Computed values

Compound  Symmetry  System  Functional  Calculated min. direct gap [eV]  experiment
SiC  P3m1  -  WC  2.774  SiC (3C, F-43m): smallest direct gap = 6.0 eV (298 K)
InAlAs2  P3m1  +3.6% uniaxial strain along [0001], other dimensions held  HSE06@PBE  0.758  -
YGaAlN3  Imm2  -  PBE  1.367  -
Ge2SeTe  R-3m  -  MS2  0.191  -
Na3As-type sodium antimonide  -  +3% uniaxial strain along [1-100]  GW (G0W0@PBEsol)  0.916  Na3Sb (hexagonal, Na3As type, P63/mmc): band gap = 1.1 eV (n-type)
InBN2  R3m  -  HSE06@PBE  1.807  -
CsYHf2O6  P4/mmm  -  HSE06@PBE  5.048  -
LaYO3  P3m1  -  HSE06  5.940  -
Ba2TiSnO6  Pmm2  +1.5% uniaxial strain along [001]  PBEsol  2.195  -
Sc7InN8  P2/m  -1.5% biaxial strain in the (001) plane  PBE  0.319  -
cubic calcium zirconate  Pm-3m  started as Pm-3m  r²SCAN  4.208  -
PtZnO2  P4/nmm  -0.75% biaxial strain in the (001) plane  HSE06@PBE  2.243  -
MgPbHfTiO6  Amm2  at 6 GPa  PBEsol  2.931  -
BaSrHfZrO6  Pmmm  -0.5% uniaxial strain along [001]  B3LYP  5.426  -
CdZnS2  P-4m2  -0.5% biaxial strain in the (110) plane  PBE  1.363  -
Sn2ZrPtS4Se4  -  two-dimensional (2D) nanosheet, +1.5% uniaxial strain in its plane, at right angles to a shortest lattice vector  r²SCAN  0.878  -